Simulation summary

Calculations on NaGe2N3 (No. 36) with r²SCAN yield a crystallographic density Dx of 4.78 g/cm3, a ΔE vs. competing phases of -124 meV per atom and a cohesive energy (E_coh) of 4.21 eV/atom. Calculations on ZnAlSbTe (R3m) with r²SCAN yield a crystallographic density Dx of 4.88 g/cm3, a ΔE vs. competing phases of 9 meV per atom and a cohesive energy (E_coh) of 2.87 eV/atom. Calculations on Ag16TiGe7O24 (P1) with HSE06 yield a crystallographic density Dx of 6.25 g/cm3 and a ΔE vs. competing phases of 16 meV per atom. With r2SCAN+rVV10, we obtain for AgS2 (No. 205) a crystallographic density Dx of 4.89 g/cm3, a ΔE vs. competing phases of -39 meV per atom, a cohesive energy (E_coh) of 3.20 eV/atom and a total DOS at the Fermi energy of 0.44 per eV per atom. Calculations on Cu2In2TeS3 (No. 5) with r2SCAN+rVV10 yield a crystallographic density Dx of 5.26 g/cm3, a ΔE vs. competing phases of 27 meV per atom and a cohesive energy (E_coh) of 3.68 eV/atom. With r²SCAN, we obtain for La2CuSi2 (No. 12) a crystallographic density Dx of 5.73 g/cm3, a ΔE vs. competing phases of 30 meV per atom, a cohesive energy (E_coh) of 4.92 eV/atom and a total DOS at the Fermi energy of 0.58 per eV per atom. Calculations on SrAu2Ga (No. 62) with r²SCAN yield a crystallographic density Dx of 10.34 g/cm3, a ΔE vs. competing phases of 29 meV per atom, a cohesive energy (E_coh) of 3.52 eV/atom and a total DOS at the Fermi energy of 0.23 per eV per atom. Calculations on CuCdAlTe3 (No. 8) with r²SCAN yield a crystallographic density Dx of 5.45 g/cm3, a ΔE vs. competing phases of 17 meV per atom and a cohesive energy (E_coh) of 3.02 eV/atom. With r²SCAN, we obtain for Eu2H5 (No. 141) a crystallographic density Dx of 6.33 g/cm3, a ΔE vs. competing phases of -4 meV per atom, a cohesive energy (E_coh) of 2.91 eV/atom and a total DOS at the Fermi energy of 0.84 per eV per atom. With r2SCAN+rVV10, we obtain for 4H-GaSe a crystallographic density Dx of 5.03 g/cm3, a ΔE vs. competing phases of -90 meV per atom and a cohesive energy (E_coh) of 3.54 eV/atom. In experiments on GaSe (hexagonal, P63/mmc), the density is 5.03 g/cm³. Calculations on Zr4V4Ni3Ru (No. 6) with r²SCAN yield a crystallographic density Dx of 7.52 g/cm3, a ΔE vs. competing phases of 82 meV per atom, a cohesive energy (E_coh) of 5.42 eV/atom and a total DOS at the Fermi energy of 0.93 per eV per atom. Calculations on Ce2FeO5 (No. 62) with r²SCAN yield a crystallographic density Dx of 6.02 g/cm3, a ΔE vs. competing phases of 57 meV per atom and a cohesive energy (E_coh) of 6.44 eV/atom.